| formula | space group | system | functional | remark | result |
|---|---|---|---|---|---|
| freestanding (100)-oriented nonpolar Pbcn HfO2 thin film with a thickness of 6 cation layers | - | planes indexed using lattice constants 4.9, 5.7, 5.2 Å, after adsorption of 2 H2O on each face of the 30 Å² cell | r²SCAN+rVV10 | not checked against measurements; sensitive to the arrangement of H; the k-mesh can miss a band edge | electron affinity (from the bulk band edge, mean of both faces) 2.18 eV |
| the reaction CoCp(CO)2(g) + 1/2 H2(g) → Co(s) + CpH(g) + 2 CO(g) | - | - | r²SCAN+rVV10//rev-vdW-DF2 | this method missed its lab check, putting depositions too far uphill | electronic reaction energy 1.68 eV; reaction free energy with each gas at 1 bar (200 °C) 0.53 eV; reaction free energy with each gas at 1 bar (300 °C) 0.29 eV; reaction free energy with each gas at 1 bar (400 °C) 0.07 eV |
| Rh(C2H4)Cl2* → RhCl2* + C2H4* on Rh(111) | - | - | r²SCAN+rVV10//rev-vdW-DF2 | this method puts whole depositions too far uphill; the slab's lower magnetic state isn't used | reaction energy (each species adsorbed separately) -0.09 eV |
| elementary step cyclo[C(C(CH)(CH2))CCHC(CH3)CHCH]* -> cyclo[C(C(CH)(CH2))CCHC(CH2)CHCH]* + H* on the Ru(10-15) surface | - | - | RPBE//rev-vdW-DF2 | - | activation barrier from the adsorbed reactant 0.76 eV |
| cubic copper | Fm-3m, no. 225 | freestanding 0.72 nm (100) film, 4 atomic layers thick, top surface covered by an ordered hydrogen overlayer at 7.8 atoms nm⁻², T = 300 K, current ∥ [001] | RPBE on rescaled r²SCAN geometries | not checked against measurements | ballistic conductance per width 5.42 G₀/nm; ballistic conductance per cross-sectional area 0.571 ×10¹⁵ S/m²; ratio to the bulk's ballistic conductance per area 0.544; ratio to the bulk's conductivity (at the same constant relaxation time) 0.343; ratio to the clean film's ballistic conductance (along the same crystal direction) 0.549 |
| tetragonal titanium trialuminide | I4/mmm, no. 139 | freestanding 0.46 nm (112) film, D022 structure, 2 atomic layers | DFT-r2SCAN | magnetic here, unlike the bulk, perhaps spuriously; functionals differ widely on its moments | density of states at the Fermi level 0.380 states/(eV atom) |
| gaseous Ir(C2H5)F5 | - | - | r²SCAN-D4//ωB97X-D3(BJ) | strong spin-orbit coupling is left out | energy of the doublet relative to the quartet 48.4 kJ/mol |
| gas-phase reaction AlMeCl2(OMe2) → AlMeCl2 + Me2O | - | - | a collision-limit estimate on ωB97M-V//PBE0-D3(BJ) | not checked against measurements | log10 of an upper bound on the high-pressure rate constant in s⁻¹ (200 °C) 5.2; log10 of an upper bound on the high-pressure rate constant in s⁻¹ (300 °C) 7.4; log10 of an upper bound on the high-pressure rate constant in s⁻¹ (400 °C) 8.9 |
| gaseous BH2(OtBu) | - | - | PBE0-D3(BJ) | - | dipole moment 1.93 D; HOMO energy -8.14 eV; theoretical HOMO-LUMO gap 7.78 eV; zero-point energy 388.1 kJ/mol; standard entropy at 298 K 347 J/(mol K); harmonic wavenumber of the strongest infrared band 1408 cm-1 |
| a-InGaZnO4 (cooling rate 270 K/ps) | - | Zn atom (bonded to 4 O; 3.54 Å from the defect) at an O vacancy holding two H (charge 0; as two H on metals; the missing O was bonded to 2 In and 1 Ga; nearest metals Ga at 1.8 Å, In at 2.3 Å, Zn at 2.8 Å, In at 2.9 Å and Zn at 3.5 Å) | LAK on r²SCAN geometries | such values missed their lab check; a learned potential made the glass; includes a lasting rearrangement of the glass | quadrupole coupling C_Q of ⁶⁷Zn -9.2 MHz |
| MoOCl4_ads on molybdenum (110) | - | - | detailed balance with unit sticking on RPBE//rev-vdW-DF2 | the same calculation in rev-vdW-DF2 missed its lab check on binding energies; some starts fell apart, so it may be short-lived | log10 of the desorption rate constant in s⁻¹ (200 °C) -23.3; log10 of the desorption rate constant in s⁻¹ (300 °C) -16.2; log10 of the desorption rate constant in s⁻¹ (400 °C) -11.3 |
| clean α-Al2O3(0001) surface | - | surface Al atom (bonded to 3 O, and to N of the adsorbate; 0.5 Å above the adsorbate-free surface's top heavy atom) beside reacted Ta(NMe2)5 (split into C8H24N4Ta (on Al and O) and C2H6N (on Al)), coverage 0.73 × 10¹⁴ cm⁻² | PBEsol ΔSCF on r²SCAN+rVV10 geometries | its lab check passed, but had no case like this; its calibration, in a metal, may not carry over; other products may be lower | core-level Al 2p3/2 binding energy (from the vacuum level of the adsorbate-free surface, calibrated to one measured line) 77.25 eV |
| bare NiAl (110) substrate | - | surface Ni atom (bonded to H, 6 Al and 3 Ni, and to Se of the adsorbate; 0.1 Å below the adsorbate-free surface's top heavy atom; one of 2 alike) beside reacted H2Se (split into Se (on Al and Ni) and 2 × H (on Ni)), coverage 1.08 × 10¹⁴ cm⁻² | r²SCAN+rVV10 | other products may be lower | bond length Ni-H 1.66 Å; shortest bond length Ni-Al 2.36 Å; longest bond length Ni-Al 2.64 Å; shortest bond length Ni-Ni 2.60 Å; longest bond length Ni-Ni 2.83 Å; bond length Ni-Se (to the adsorbate) 2.41 Å |
| polar orthorhombic (Pca21) ZrO2 with Ge on 6.25% of the cation sites, with the dopants filling adjacent cation planes in turn, normal to the polar phase's c axis | - | stress-free, Zr30Ge2O64 cell, uniform polarization reversal with the polar and spacer layers swapping roles | HSE06 on r²SCAN+rVV10 geometries | not checked against measurements | switching barrier 8.4 meV per formula unit |
| tetragonal (P42/nmc) Hf0.5Zr0.5O2 with uncompensated vacancies on 3.12% of the O sites | - | stress-free, one quasi-random Hf16Zr16O62 cell | DFT-PBEsol | the same calculation in r2SCAN+rVV10 missed its lab check | mean static permittivity (at fixed strain) 64.5; lowest principal static permittivity (at fixed strain) 19.3; middle principal static permittivity (at fixed strain) 86.2; highest principal static permittivity (at fixed strain) 87.9 |
| Mo_5 cluster on 1L-MoSe2 | - | minimum-energy configuration found, non-reacted with the surface | DFT-PBEsol | the same calculation in r2SCAN+rVV10 missed its lab check; rests on an intact structure that is metastable against reacting with the surface | energy to detach one atom as an isolated adatom 3.87 eV; energy to split into adsorbed clusters of 3 and 2 atoms 4.47 eV |
| monoclinic Al8Mo3 | C2/m, no. 12 | - | r²SCAN with spin–orbit coupling | not checked against measurements; it has a gap in HSE06, so may be no metal | Fermi surface area summed over both spins 0.671 Å⁻²; mean Fermi velocity 2.46 ×10⁵ m/s; density of states at the Fermi level 0.0329 states/(eV atom) |
| Pd2Si | P-62m | H trapped at a vacancy of Pd, the lowest of the inequivalent Pd sites, H next to 2 Pd, including the vacancy's formation, H taken from H2 gas, removed Pd referred to the pure element | r²SCAN+rVV10 on rescaled r²SCAN geometries | not checked against measurements | solution energy (without zero-point energy) 1.99 eV; solution energy (with zero-point energy from r2SCAN) 2.02 eV |
| β-silicon nitride | - | Sn interstitial (Sn_i), minimum-energy geometry along the jump path | DFT-PBEsol | not checked against measurements | lowest principal value of the elastic dipole (positive if it expands the crystal) (charge 0) 4.9 eV; middle principal value of the elastic dipole (positive if it expands the crystal) (charge 0) 13.6 eV; highest principal value of the elastic dipole (positive if it expands the crystal) (charge 0) 13.6 eV |
| decomposition of surface-bound CH3C(CH2)N to surface-bound CH3CN and CH2 on silicon-terminated CoSi2(111) | - | - | harmonic transition-state theory on optB88-vdW//rev-vdW-DF2 | the same calculation in rev-vdW-DF2 missed its lab check on barriers | log10 of the forward rate constant in s⁻¹ (200 °C) -4.2; log10 of the forward rate constant in s⁻¹ (300 °C) -1.2; log10 of the forward rate constant in s⁻¹ (400 °C) 1.0; log10 of the backward rate constant in s⁻¹ (300 °C, per site at unit coverages) 5.0 |
| rhombohedral lithium tantalate | R3c, no. 161 | LiNbO3 prototype, fully relaxed shear in the (01-12)[01-1-1] slip system | HSE06 on r²SCAN geometries | the same calculation in r2SCAN missed its lab check | ideal shear strength (estimated at r2SCAN's peak strain) 10.6 GPa |
| reaction Ta((CH3)3CN)(N(CH3)2)* → Ta(N(CH3)2)* + (CH3)3CN* on Si-terminated TaSi2(10-12) | - | - | harmonic transition-state theory on optB88-vdW//rev-vdW-DF2 | the same calculation in rev-vdW-DF2 missed its lab check on barriers | log10 of the forward rate constant in s⁻¹ (200 °C) -3.5; log10 of the forward rate constant in s⁻¹ (300 °C) -0.6; log10 of the forward rate constant in s⁻¹ (400 °C) 1.4; log10 of the backward rate constant in s⁻¹ (300 °C, per site at unit coverages) 2.6 |
| reactant complex for Al(CH3)3 + SiF(OH)(OSiH3)2 → Al(OSiF(OSiH3)2)(CH3)2 + CH4 in the gas phase | - | singlet; second reactant: a molecular model of a silanol beside a fluoride; surface modeled: silica | ωB97X-D3(BJ) | - | Al-C distance (bond that the reaction breaks) 1.97 Å; Al-C Mayer bond order (bond that the reaction breaks) 1.04; H-O distance (bond that the reaction breaks) 0.97 Å; H-O Mayer bond order (bond that the reaction breaks) 0.89; Al-O distance (bond that the reaction forms) 2.04 Å; Al-O Mayer bond order (bond that the reaction forms) 0.39 |
| amorphous multicomponent oxide with In, Ga and Zn cations in a mole ratio of 2:3:1 | - | In atom (neighbours O at 2.02, 2.05, 2.06 and 2.13 Å; nearest metal Ga at 3.24 Å; 2.78 Å from the defect) at an O vacancy (charge +1; the missing O was bonded to 2 In and 2 Ga; nearest metals Ga at 1.9 Å, In at 2.3 Å, Ga at 2.5 Å, In at 2.8 Å and In at 3.6 Å) | LAK on r²SCAN geometries | a learned potential made the glass; it may ionize in a larger cell; this form is never the stable one in HSE06 | net s spin on the atom (in its PAW sphere) 0.002 electrons; net p spin on the atom (in its PAW sphere) 0.000 electrons; net d spin on the atom (in its PAW sphere) 0.001 electrons |